Computed values

Formula & Space group & Case & Theory & Remark & Substitution energy [eV] \\
\hline
IrV$_{7}$ & I4/mmm & Mo$_{\mathrm{V}}$ (site 2 of 3), 1-in-28 replacement & DFT (r2SCAN) & - & -0.13 \\
Ag$_{4}$Sr$_{2}$SbAs$_{3}$ & C222 & Sn$_{\mathrm{As}}$ (8-fold site), 1-in-9 replacement & DFT (PBEsol) & - & 0.00 \\
AgPt$_{9}$V$_{2}$ & P4/mmm & Au$_{\mathrm{Pt}}$ (site 1 of 4), 1-in-18 replacement & DFT (PBEsol) & - & 0.04 \\
NaAg2TlSe2 & P-3m1 & As substituting for Se, 1 in 18 & DFT (PBEsol) & doubtful & 1.15 \\
Zn$_{3}$Ir$_{4}$Si & I4/mmm & In$_{\mathrm{Zn}}$ (14-fold site), 1-in-12 replacement & hybrid DFT (HSE06) & doubtful & 0.39 \\
Ta$_{3}$B$_{4}$ & Immm & Sr$_{\mathrm{Ta}}$ (7-fold site), 1-in-15 replacement & DFT-LDA & doubtful: it includes the strain energy of another functional's geometry & 5.29 \\
Ti$_{4}$LaCa$_{3}$O$_{12}$ & Pm & Sc$_{\mathrm{Ti}}$ (site 2 of 2), 1-in-8 replacement & DFT (PBEsol) & - & -0.89 \\
SnAuMg$_{4}$ & R-3m & Zn$_{\mathrm{Mg}}$ (10-fold site), 1-in-16 replacement & DFT (PBEsol) & - & 0.49 \\
CdSiN$_{2}$ & I-42d & B$_{\mathrm{Si}}$, 1-in-8 replacement & DFT (PBEsol) & - & 3.30 \\
InGa2BAs4 & R3m & Hg substituting for In, 1 in 4 & DFT (PBEsol) & - & 0.49 \\
Zn$_{3}$Hf$_{3}$N & Fd-3m & Ge$_{\mathrm{Zn}}$ (6-fold site), 1-in-12 replacement & TM & doubtful: it includes the strain energy of another functional's geometry & -0.31 \\
Al$_{2}$Ga$_{2}$NP$_{3}$ & Pm & O$_{\mathrm{N}}$ (next to 2 Al and 2 Ga), 1-in-4 replacement & DFT-LDA & doubtful: it includes the strain energy of another functional's geometry & -1.52 \\
Zn$_{4}$Cd$_{4}$S$_{7}$Te & Pm & Li$_{\mathrm{Zn}}$ (site 1 of 4), 1-in-8 replacement & DFT (PBEsol) & - & -0.26 \\
LiN3 & R-3m & O substituting for N (1-fold site), 1 in 24 & DFT (r2SCAN) & doubtful: the cell's symmetry or starting geometry may have kept it from a lower structure & 0.96 \\
InAgSr & P31m & Li$_{\mathrm{Ag}}$ (next to 3 In and 6 Sr), 1-in-9 replacement & r2SCAN+SOC & doubtful: it includes the strain energy of another functional's geometry & 0.36 \\
Sn$_{3}$Ti$_{5}$ & P6$_{3}$/mcm & Lu$_{\mathrm{Sn}}$, 1-in-12 replacement & SCAN+rVV10 & doubtful: it includes the strain energy of another functional's geometry & 2.75 \\
Y2Cu3InGa4 & C222 & Sn substituting for Ga (site 1 of 3), 1 in 12 & PET-OMat-S (machine-learned potential) & - & 0.29 \\
Cd$_{3}$STe$_{2}$ & Imm2 & P$_{\mathrm{S}}$, 1-in-5 replacement & hybrid DFT (HSE06) & - & 2.43 \\
Heusler Co$_{2}$FeGe & Fm-3m & Al$_{\mathrm{Ge}}$, 1-in-8 replacement & SevenNet-l3i5 (machine-learned potential) & - & -0.70 \\
HfPt2Ni & P4/mmm & Ta substituting for Hf, 1 in 8 & SOGGA & doubtful: it includes the strain energy of another functional's geometry & 1.91 \\
Bi2Te3-type In$_{2}$Te$_{3}$ & - & Si$_{\mathrm{In}}$, 1-in-14 replacement & PET-OMat-S (machine-learned potential) & doubtful: it includes the strain energy of another functional's geometry & 0.89 \\
bcc W & - & Al$_{\mathrm{W}}$, 1-in-32 replacement & DFT (PBEsol) & - & -0.02 \\
Mn5Si3-type Nb$_{5}$Si$_{3}$ & - & Rh$_{\mathrm{Si}}$, 1-in-12 replacement & DFT (r2SCAN) & - & 1.09 \\
Ir$_{4}$TiLa$_{2}$Ge$_{3}$ & C222 & Mn$_{\mathrm{Ir}}$ (site 1 of 3), 1-in-12 replacement & DFT (PBEsol) & - & 1.07 \\
ZrScN$_{2}$ & P4/mmm & Mo$_{\mathrm{Sc}}$, 1-in-8 replacement & PET-OMAD-S (machine-learned potential) & - & 3.46 \\
AlGa$_{3}$In$_{2}$As$_{6}$ & Pmm2 & Sn$_{\mathrm{As}}$ (site 4 of 4), 1-in-12 replacement & WC & doubtful: it includes the strain energy of another functional's geometry & 1.27 \\
ordered Sn$_{0.375}$Si$_{0.125}$Ge$_{0.5}$ & Pmm2 & In$_{\mathrm{Sn}}$ (next to 2 Ge and 2 Sn), 1-in-12 replacement & PET-OMat-S (machine-learned potential) & - & 0.07 \\
CdZn7Te8 & P3m1 & Al substituting for Zn (site 5 of 7), 1 in 21 & hybrid DFT (HSE06) & doubtful: it includes the strain energy of another functional's geometry & 1.59 \\
Ti$_{3}$Se$_{4}$ & P6$_{3}$/m & Rh$_{\mathrm{Ti}}$, 1-in-12 replacement & PET-OMat-S (machine-learned potential) & - & 2.21 \\
ordered Sr$_{0.5}$Ca$_{0.5}$Bi$_{3}$ & P4/mmm & Ba$_{\mathrm{Sr}}$, 1-in-4 replacement & DFT (PBEsol) & - & -0.20 \\
Sn$_{4}$AgPt$_{2}$ & R-3m & Ga$_{\mathrm{Sn}}$ (4-fold site), 1-in-16 replacement & DFT (PBEsol) & - & -0.12 \\
CaCu2Sb2O4Se2 & P-1 & As substituting for Se, 1 in 8 & HSE06+D3(BJ) & doubtful: this method may have relaxed the cell to another structure than the given one & 1.11 \\